Simulation summary

1. hexagonal Zr5Sb4 (space group P63/mcm): r2SCAN unit-cell parameter a 8.816 angstrom, lattice constant c 5.958 angstrom
2. orthorhombic Ga4Pt3IrSr2 (space group C222), tin at the gallium position (site 3 of 3), substituted fraction x = 1/12: r2SCAN unit-cell parameter a 6.120 angstrom, b-axis lattice constant 6.125 angstrom, lattice constant c 10.53 angstrom, average distance from the dopant site to its 5 nearest neighbors 2.645 angstrom, ΔV/V (per-atom volumes) 1.577 %
3. rhombohedral Mn3VSe6 (space group R3): PBEsol (remark: not the ground state; doubtful) unit-cell parameter a 6.133 angstrom, lattice constant c 16.45 angstrom
4. cubic InAuZrMg (space group F-43m): r2SCAN unit-cell parameter a 6.864 angstrom, calculated density 8.777 g cm⁻³, mean distance to the closest neighbouring atom 2.972 angstrom, average distance from Au to its 8 nearest neighbors 2.972 angstrom
5. orthorhombic VTi7Si8 (space group Pmmm), aluminum at the silicon position (next to 4 Si, 7 Ti and 1 V), substituted fraction x = 1/16: r2SCAN unit-cell parameter a 4.119 angstrom, b-axis lattice constant 7.250 angstrom, lattice constant c 7.624 angstrom, average distance from the dopant site to its 12 nearest neighbors 2.732 angstrom, ΔV/V (per-atom volumes) 0.410 %
6. kesterite-type ZnAg2GeSe4, chlorine at the selenium position, substituted fraction x = 1/16: HSE06 unit-cell parameter a 6.015 angstrom, lattice constant c 11.24 angstrom, average distance from the dopant site to its 4 nearest neighbors 2.721 angstrom, ΔV/V (per-atom volumes) 1.079 %
7. Pt5Mo, (010) slab, thickness t ≈ 12 Å: PBEsol unit-cell parameter a 3.883 angstrom, b-axis lattice constant 3.927 angstrom, mean distance to the closest neighbouring atom 2.691 angstrom, out-of-plane distance between the outermost atoms 9.584 angstrom
8. cubic PtRb2H6 (space group Fm-3m): r2SCAN unit-cell parameter a 8.496 angstrom